{"formula": "cubic Li-Nb-Rh-Ga compound LiNbRhGa", "sg": "F-43m", "xc": "HSE06", "calculated energy band gap [eV]": 0.98}
{"formula": "hexagonal Dy-Pt-Ga compound DyPt2Ga", "sg": "P6_3/mmc", "xc": "PBE", "remark": "4f moments left out", "magnetic moment per atom [μB per atom]": 0.00}
{"formula": "trigonal titanium vanadium gallium carbide TiVGaC", "sg": "P-3m1", "xc": "r2SCAN", "magnetic moment per atom [μB per atom]": 0.00}
{"formula": "ZrNH", "sg": "F-43m", "case": "compare: mixture", "xc": "LDA", "calculated LDA band gap [eV]": 1.62}
{"formula": "tetragonal calcium nickel silicide CaNi2Si3", "sg": "P4mm", "xc": "r2SCAN", "formation energy from the elements [eV/atom]": -0.55}
{"formula": "triclinic P4S5I2", "sg": "P1", "xc": "r2SCAN+rVV10", "formation energy from the elements [eV/atom]": -0.08}
{"formula": "monoclinic zinc beryllium sulfide ZnBeS2", "sg": "Cm", "xc": "HSE06", "calculated energy band gap [eV]": 4.61}
{"formula": "tetragonal manganese cobalt copper arsenide Mn2CoCuAs2", "sg": "I-42d", "xc": "r2SCAN", "calculated density [g/cm3]": 7.00, "energy relative to competing phases [meV per atom]": 99, "cohesive energy [eV/atom]": 3.69, "DOS(EF) [per eV per atom]": 0.23}
{"formula": "trigonal TiSbTe2", "sg": "P-3m1", "xc": "r2SCAN+rVV10", "formation energy from the elements [eV/atom]": -0.59}
{"formula": "orthorhombic Ta3Co2Si2B", "sg": "Cmcm", "xc": "PBE", "formation energy from the elements [eV/atom]": -0.58}
{"formula": "inverse trirutile Cr2WO6", "sg": "P4_2/mnm", "xc": "r2SCAN", "compression modulus [GPa]": 233}
{"formula": "monoclinic scandium chloride Sc3Cl4", "sg": "P2_1/m", "xc": "r2SCAN", "remark": "the magnetic order is undecided", "magnetic moment per atom [μB per atom]": 0.14}
{"formula": "Fe3Co4Ge", "sg": "Im-3m", "xc": "PBE", "magnetic moment per atom [μB per atom]": 1.80}
{"formula": "cubic Be4TeO7", "sg": "F-43m", "xc": "AFQMC on cohesion (with the RPA's size correction)", "AFQMC atomization energy per atom [eV/atom]": 5.39, "fraction of the cohesive energy due to electron correlation [%]": 33}
{"formula": "rhombohedral dysprosium nickel boride DyNi4B4", "sg": "R-3m", "xc": "PBE", "compression modulus [GPa]": 208}
{"formula": "RaMnO2", "sg": "Cmcm", "xc": "r2SCAN+rVV10", "maximum local magnetic moment [μB]": 2.45, "saturation magnetic polarisation Js [T]": 0.00, "E(lowest non-FM order) − E(FM) [meV per magnetic atom]": -98}
{"formula": "monoclinic Bi4O5Se", "sg": "C2/m", "xc": "r2SCAN+rVV10", "magnetic moment per atom [μB per atom]": 0.00}
{"formula": "orthorhombic lithium tetrafluoroborate (LiBF4)", "sg": "Cmcm", "xc": "PBE", "calculated density [g/cm3]": 2.33, "cohesive energy [eV/atom]": 5.04, "lab value": "LiBF4 (P3121): density = 1.967 g/cm³"}
{"formula": "monoclinic potassium lanthanum tantalum oxide KLa2TaO6", "sg": "P2_1/c", "xc": "r2SCAN", "formation energy from the elements [eV/atom]": -3.29}
{"formula": "monoclinic sodium osmium tantalum oxide Na2OsTaO6", "sg": "C2/m", "xc": "r2SCAN+rVV10", "calculated density [g/cm3]": 7.51, "energy relative to competing phases [meV per atom]": 13, "cohesive energy [eV/atom]": 5.82, "DOS(EF) [per eV per atom]": 0.06}
{"formula": "rhombohedral copper iron tantalum oxide CuFe2TaO6", "sg": "R3", "xc": "r2SCAN", "maximum local magnetic moment [μB]": 3.79, "saturation magnetic polarisation Js [T]": 0.00, "E(lowest non-FM order) − E(FM) [meV per magnetic atom]": -16.1}
{"formula": "tetragonal Ba-Zn-Bi compound BaZn2Bi2", "sg": "P4/nmm", "xc": "r2SCAN", "magnetic moment per atom [μB per atom]": 0.00}
{"formula": "rock-salt sodium fluoride", "xc": "LDA", "formation energy from the elements [eV/atom]": -2.89, "lab value": "formation enthalpy = -576.6 kJ/mol (villiaumite)"}
{"formula": "La4IrBr5", "sg": "C2/m", "xc": "r2SCAN+rVV10", "calculated density [g/cm3]": 5.62, "energy relative to competing phases [meV per atom]": 33, "cohesive energy [eV/atom]": 4.98, "DOS(EF) [per eV per atom]": 0.35}
{"formula": "Mg2CrH8", "sg": "I-42m", "xc": "r2SCAN", "calculated density [g/cm3]": 2.19, "energy relative to competing phases [meV per atom]": 10, "cohesive energy [eV/atom]": 2.47}
{"formula": "rhombohedral Zr-V-W compound Zr2VW3", "sg": "R-3m", "xc": "PBE", "formation energy from the elements [eV/atom]": -0.13}
{"formula": "tetragonal calcium europium oxide Ca4EuO5", "sg": "I4/mmm", "xc": "r2SCAN", "remark": "the magnetic order is undecided", "maximum local magnetic moment [μB]": 6.58, "saturation magnetic polarisation Js [T]": 0.57, "abs((N_↑ − N_↓)/(N_↑ + N_↓)) at EF [%]": 95, "E(lowest non-FM order) − E(FM) [meV per magnetic atom]": 0.0}
{"formula": "rhombohedral BaSrNH", "sg": "R3m", "xc": "r2SCANh", "calculated energy band gap [eV]": 2.56}
{"formula": "orthorhombic manganese nickel arsenide MnNiAs", "sg": "Pnma", "xc": "r2SCAN", "maximum local magnetic moment [μB]": 3.92, "saturation magnetic polarisation Js [T]": 1.12, "abs((N_↑ − N_↓)/(N_↑ + N_↓)) at EF [%]": 78, "E(lowest non-FM order) − E(FM) [meV per magnetic atom]": 9}
{"formula": "cubic barium tungsten molybdenum oxide Ba2WMoO6", "sg": "Fm-3m", "xc": "r2SCAN", "compression modulus [GPa]": 177}
{"formula": "Cs2AgFe2O3", "sg": "P63/m", "xc": "r2SCAN", "calculated minimum direct band gap [eV]": 0.91}
{"formula": "monoclinic scandium arsenate (ScAsO4)", "sg": "P2_1/c", "xc": "PBE", "calculated density [g/cm3]": 4.73, "energy relative to competing phases [meV per atom]": 104, "cohesive energy [eV/atom]": 5.38}